Computed values

## iridium-doped penta-PdS₂ monolayer, iridium on the palladium site, free-standing
r²SCAN+rVV10+SOC results
remark: such values missed their lab check
charge-state transition level (+1/0) referenced to the VBM: -0.32 eV
charge-state transition level (+1/0) under the CBM: 1.74 eV
charge-state transition energy E(+1/0) on the absolute vacuum scale: -6.07 eV
charge-state transition level (0/-1) referenced to the VBM: 1.17 eV
charge-state transition level (0/-1) under the CBM: 0.24 eV
charge-state transition energy E(0/-1) on the absolute vacuum scale: -4.57 eV

## alpha-aluminium oxide, Nᵢ center
r²SCAN with HSE06 band edges results
remark: a lower state may be missing; an unsure finite-size correction; the host's gap may be too narrow
charge-state transition level (+3/+1) referenced to the VBM: 2.29 eV
charge-state transition level (+3/+1) under the CBM: 5.82 eV